crystal	space group	system	theory	remark	result
structurally amorphous Ti<sub>72</sub>Al<sub>18</sub>O<sub>10</sub>	-	melt-quenched	DFT-PBEsol	a learned potential made the glass	minimum O–O nearest-neighbour separation 2.44 angstrom; shortest d(O–Al) 2.02 angstrom; shortest d(O–Ti) 1.89 angstrom; minimum Al–Al nearest-neighbour separation 2.44 angstrom; shortest d(Al–Ti) 2.51 angstrom; minimum Ti–Ti nearest-neighbour separation 2.44 angstrom
hexagonal vanadium disilicide	P6<sub>2</sub>22	randomly distributed O interstitials, 3.2 per 100 lattice sites, begun with parallel moments	DFT-PBEsol	the interstitials may not be on their most stable site	d<sub>min</sub>(O–O) 3.50 angstrom; minimum interatomic distance r<sub>min</sub> for O-V pairs 1.95 angstrom; minimum interatomic distance r<sub>min</sub> for O-Si pairs 1.75 angstrom; d<sub>min</sub>(V–V) 2.65 angstrom; minimum interatomic distance r<sub>min</sub> for V-Si pairs 2.39 angstrom; d<sub>min</sub>(Si–Si) 2.34 angstrom